{"formula": "an N vacancy with added 2 F near the interface of pseudomorphic Al0.25Ga0.75N on GaN(0001)", "case": "1.0 Å into the Al0.25Ga0.75N from interface 1, the Ga face, (0001), of GaN against Al0.25Ga0.75N", "xc": "r2SCAN", "remark": "one site in one model; not checked against measurements", "−ΔE for the capture of 2 free F atoms, with q = +1 before and after capture [eV]": 8.56, "energy to remove 2 F atoms to the free-atom limit, Fermi level at the top of the GaN valence band [eV]": 8.56, "energy released on binding 2 free F atoms, EF at mid-gap of GaN [eV]": 8.56, "Eb relative to 2 isolated F atoms (Eb > 0 if bound), EF at the conduction band minimum of GaN [eV]": 8.56}
{"formula": "O-deficient site (V_O) with 2 F added, close to the a-SiO2/a-InGaZnO4 interface", "case": "0.3 Å into the amorphous SiO2 from interface 1", "xc": "HISS", "remark": "one site in one model; its depth differs with its charge; not checked against measurements", "−ΔE for the capture of 2 free F atoms, with q = 0 before and after capture [eV]": 10.04, "binding energy against dissociation into 2 free F atoms (positive = bound), at EF = EC of amorphous InGaZnO4 [eV]": 10.04}
{"formula": "an O vacancy with added 2 F near the interface of amorphous Al2O3 on SnO(001)", "case": "2.7 Å into the SnO from interface 1", "xc": "HSE06+D3(BJ)", "remark": "one site in one model; its depth differs with its charge; not checked against measurements", "−ΔE for the capture of 2 free F atoms, with q = 0 before and after capture [eV]": 10.26}